First-principles data

Formula  Space group  Case  Theory  Remark  Result
Ba₂SrHfTi₂O₉  Cmmm, no. 65  +2% equibiaxial strain in (001), other strain components zero  LDA  -  calculated E_gap 2.0 eV
GeBi₃SbSe₇  P3m1, no. 156  -  PBE0@PBE  doubtful: the step to a band edge, which was taken from another method's bands, may not hold here  calculated Eg^dir 0.969 eV
moissanite-6H (silicon carbide)  -  starting from the P63mc structure  GFN1-xTB (tight binding)  -  relative energy vs. the P3m1 polymorph -3.73 meV per atom
TlCu₆VO₈  Imm2, no. 44  -  PBE+U  -  atomic volume 13 A^3/atom